DFT results

A neutral As vacancy (V$_\text{As}$) (site 2 of 3) in monoclinic As5 P1 Y6 (space group C2/m) (36-atom supercell) was studied in r2SCAN, where its average outward displacement of the defect's nearest neighbors equals 0.056 Å and its maximum displacement of a host atom from its unrelaxed position equals 0.070 Å.
A neutral Nb vacancy (V$_\text{Nb}$) (site 2 of 3) in monoclinic Nb1 O4 Ti1 (space group Cm) (36-atom supercell) was studied in r2SCAN, where its average outward displacement of the defect's nearest neighbors equals 0.139 Å and its maximum displacement of a host atom from its unrelaxed position equals 0.262 Å.
Within r2SCAN, a neutral vanadium antisite on the Ti site (site 3 of 3) in monoclinic Hf1 N5 Ti3 V1 (space group Cm) (30-atom supercell) is found to have an average outward displacement of the defect's nearest neighbors of 0.005 Å and a maximum displacement of a host atom from its unrelaxed position of 0.136 Å.
Within PBEsol, a neutral Fe antisite on the Co site (Fe$_\text{Co}$) (next to 4 Co, 2 Fe, 2 Mn and 4 Ni) in monoclinic Co3 Fe2 Mn1 Ni6 (space group P2/m) (24-atom supercell) is found to have an average outward displacement of the defect's nearest neighbors of 0.007 Å and a maximum displacement of a host atom from its unrelaxed position of 0.031 Å.
Within r2SCAN, a neutral Nb vacancy (site 1 of 5) in Nb12Pd3In (space group Pmmm) (32-atom cell) is found to have an average outward displacement of the defect's nearest neighbors of -0.020 Å and a maximum displacement of a host atom from its unrelaxed position of 0.100 Å.
Within r2SCAN, a neutral In vacancy (V$_\text{In}$) (next to 2 As and 2 P) in orthorhombic ordered In$_{0.375}$Ga$_{0.625}$P$_{0.625}$As$_{0.375}$ (space group Pmm2) (32-atom supercell) is found to have an average outward displacement of the defect's nearest neighbors of -0.772 Å and a maximum displacement of a host atom from its unrelaxed position of 2.526 Å.
Within PBEsol, a neutral Se antisite on the Ag site (Se$_\text{Ag}$) in monoclinic Ag1 F5 Se1 (space group Cc) (28-atom supercell) is found to have an average outward displacement of the defect's nearest neighbors of 0.203 Å and a maximum displacement of a host atom from its unrelaxed position of 0.379 Å.
A neutral N vacancy (V$_\text{N}$) (site 2 of 3) in trigonal N6 Ti1 Zr5 (space group P-3m1) (36-atom supercell) was studied in r2SCAN, where its average outward displacement of the defect's nearest neighbors equals 0.097 Å and its maximum displacement of a host atom from its unrelaxed position equals 0.152 Å.
Within PBEsol, a neutral Rh-on-Ir antisite in TaMnIrRh (space group I-4m2) (32-atom cell) is found to have an average outward displacement of the defect's nearest neighbors of 0.000 Å and a maximum displacement of a host atom from its unrelaxed position of 0.013 Å.
A neutral Al vacancy (next to 2 As and 2 P) in In2Al3PAs4 (space group I-4m2) (30-atom cell) was studied in r2SCAN, where its average outward displacement of the defect's nearest neighbors equals -0.064 Å and its maximum displacement of a host atom from its unrelaxed position equals 0.199 Å.
A neutral Te antisite on the Pd site (Te$_\text{Pd}$) (next to 2 Sb and 4 Te) in trigonal Pd2 Sb1 Te3 (space group P-3) (36-atom supercell) was studied in r2SCAN, where its average outward displacement of the defect's nearest neighbors equals 0.287 Å and its maximum displacement of a host atom from its unrelaxed position equals 0.293 Å.
Within r2SCAN, a neutral Mg antisite on the Ag site (Mg$_\text{Ag}$) in tetragonal Ag1 In4 Mg5 (space group P4/mmm) (40-atom supercell) is found to have an average outward displacement of the defect's nearest neighbors of 0.098 Å and a maximum displacement of a host atom from its unrelaxed position of 0.099 Å.
Within r2SCAN, a neutral Ge vacancy (V$_\text{Ge}$) in hexagonal ordered LaNiGe$_{0.5}$Si$_{0.5}$ (space group P-6m2) (24-atom supercell) is found to have an average outward displacement of the defect's nearest neighbors of 0.029 Å and a maximum displacement of a host atom from its unrelaxed position of 0.029 Å.
A neutral Ti antisite on the Si site (Ti$_\text{Si}$) in orthorhombic Pt1 Si1 Ti1 (space group Pnma) (24-atom supercell) was studied in r2SCAN, where its average outward displacement of the defect's nearest neighbors equals 0.046 Å and its maximum displacement of a host atom from its unrelaxed position equals 0.080 Å.
A neutral Cu vacancy in LiLa2CuO2S2 (space group P-4m2) (32-atom cell) was studied in PBEsol, where its average outward displacement of the defect's nearest neighbors equals 0.113 Å and its maximum displacement of a host atom from its unrelaxed position equals 0.123 Å.
Within r2SCAN, a neutral Ge antisite on the Mn site (Ge$_\text{Mn}$) in tetragonal Ca1 Co1 Ge2 Mn1 (space group I-4m2) (25-atom supercell) is found to have an average outward displacement of the defect's nearest neighbors of 0.050 Å and a maximum displacement of a host atom from its unrelaxed position of 0.100 Å.